First-principles data

Task: estimate the r²SCAN+rVV10 result for cubic lutetium copper antimonide Lu$_{3}$Cu$_{3}$Sb$_{4}$ (space group #220).
Answer: bulk modulus 90 GPa

Task: estimate the r2SCAN result for cubic ZrCu$_{2}$Zn intermetallic (space group #225).
Answer: E$_{form}$ -0.25 eV/atom